compound	symmetry	theory	result
SiTeSe	C2/m	r2SCAN+rVV10	interband ε2 (0.5 eV) 1.1; interband ε2 (0.75 eV) 0.68; interband ε2 (1 eV) 0.63; interband ε2 (1.25 eV) 1.6; interband ε2 (1.5 eV) 4.0; interband ε2 (2 eV) 2.4
AgAu4Zn	C2/m	DFT (r2SCAN)	interband ε2 (3 eV) 7.2; interband ε2 (5 eV) 4.3
ScZnGa4	Immm	DFT (r2SCAN)	interband ε2 (3 eV) 19; interband ε2 (5 eV) 6.3
Zr2SbSe2	R-3m	r2SCAN+rVV10	interband ε2 (3 eV) 7.9; interband ε2 (5 eV) 7.9
NaV2Cl6	C2/m	r2SCAN+U	interband ε2 (3 eV) 0.42; interband ε2 (5 eV) 0.70
FeCo4	I4/m	DFT (r2SCAN)	interband ε2 (0.5 eV) 68; interband ε2 (0.75 eV) 27; interband ε2 (1 eV) 16; interband ε2 (1.25 eV) 8.3; interband ε2 (1.5 eV) 8.2; interband ε2 (2 eV) 12
Y3Ag4Si4	Immm	DFT (r2SCAN)	interband ε2 (0.5 eV) 45; interband ε2 (0.75 eV) 36; interband ε2 (1 eV) 29; interband ε2 (1.25 eV) 25; interband ε2 (1.5 eV) 17; interband ε2 (2 eV) 11
ZrPd7Sb2	I4/mmm	DFT (r2SCAN)	interband ε2 (3 eV) 12; interband ε2 (5 eV) 7.2
NbCo7	Fm-3m	DFT (r2SCAN)	interband ε2 (3 eV) 20; interband ε2 (5 eV) 6.4
Sc2Pd6B	R-3m	DFT (r2SCAN)	interband ε2 (0.5 eV) 64; interband ε2 (0.75 eV) 25; interband ε2 (1 eV) 20; interband ε2 (1.25 eV) 18; interband ε2 (1.5 eV) 18; interband ε2 (2 eV) 31
ScAgAuZn	F-43m	DFT (r2SCAN)	interband ε2 (0.5 eV) 50; interband ε2 (0.75 eV) 47; interband ε2 (1 eV) 41; interband ε2 (1.25 eV) 23; interband ε2 (1.5 eV) 13; interband ε2 (2 eV) 6.4
NdMg2Cu9	P63/mmc	DFT (r2SCAN)	interband ε2 (3 eV) 8.4; interband ε2 (5 eV) 6.1
Co2MnGa	P4/mmm	DFT (r2SCAN)	interband ε2 (3 eV) 21; interband ε2 (5 eV) 8.7
V2CrPtN	P4/mmm	DFT (r2SCAN)	interband ε2 (3 eV) 18; interband ε2 (5 eV) 9.7
Cu3Si	I4/mmm	DFT (r2SCAN)	interband ε2 (3 eV) 9.8; interband ε2 (5 eV) 8.2
ordered Mg2In2.5Al0.5	P4/mmm	DFT (r2SCAN)	interband ε2 (0.5 eV) 67; interband ε2 (0.75 eV) 38; interband ε2 (1 eV) 37; interband ε2 (1.25 eV) 36; interband ε2 (1.5 eV) 32; interband ε2 (2 eV) 25
Y2Ag15Zn2	R-3m	DFT (r2SCAN)	interband ε2 (3 eV) 5.4; interband ε2 (5 eV) 4.2
Cu2InGe	P2_1/m	DFT (r2SCAN)	interband ε2 (0.5 eV) 73; interband ε2 (0.75 eV) 47; interband ε2 (1 eV) 37; interband ε2 (1.25 eV) 38; interband ε2 (1.5 eV) 32; interband ε2 (2 eV) 23
Mg2InSn3	P4/mmm	DFT (r2SCAN)	interband ε2 (0.5 eV) 110; interband ε2 (0.75 eV) 72; interband ε2 (1 eV) 69; interband ε2 (1.25 eV) 46; interband ε2 (1.5 eV) 32; interband ε2 (2 eV) 23
Nb14MoRh	P4/mmm	DFT (r2SCAN)	interband ε2 (0.5 eV) 81; interband ε2 (0.75 eV) 44; interband ε2 (1 eV) 32; interband ε2 (1.25 eV) 35; interband ε2 (1.5 eV) 31; interband ε2 (2 eV) 27
Mg5Sn2	Cmcm	DFT (r2SCAN)	interband ε2 (3 eV) 13; interband ε2 (5 eV) 2.8
Mg2InGa8	P4/mmm	DFT (r2SCAN)	interband ε2 (3 eV) 8.7; interband ε2 (5 eV) 1.9
Y4PtAsS2	P2/m	DFT (r2SCAN)	interband ε2 (0.5 eV) 48; interband ε2 (0.75 eV) 27; interband ε2 (1 eV) 14; interband ε2 (1.25 eV) 7.1; interband ε2 (1.5 eV) 6.3; interband ε2 (2 eV) 4.1
Sc2Si	P4/nmm	DFT (r2SCAN)	interband ε2 (0.5 eV) 25; interband ε2 (0.75 eV) 24; interband ε2 (1 eV) 15; interband ε2 (1.25 eV) 15; interband ε2 (1.5 eV) 19; interband ε2 (2 eV) 25